Calculated properties

| crystal | space group | case | functional | remark | result |
|---|---|---|---|---|---|
| In2MnNiO6(010) surface | P2_1/c | 5.3 Å thick film | r2SCAN | - | electron affinity 4.9 eV |
| La3Bi2Se | P-3m1 | - | PBEsol | - | lattice constant a 4.521 Å; lattice constant c 11.01 Å; density 7.786 g/cm³; mean distance to the nearest neighbour 3.166 Å; shortest distance between two atoms 3.088 Å |
| In3S4 | I4_1/amd | Ni_{In} (6-fold site), substituted fraction x = 1/12 | r2SCAN | doubtful | substitution energy -0.6 eV |
| MgScRhZn | F-43m | - | r2SCAN | - | density of states within about 0.2 eV of the Fermi level 0.545 states/eV per atom; mean Fermi velocity 6.266 10⁵ m/s |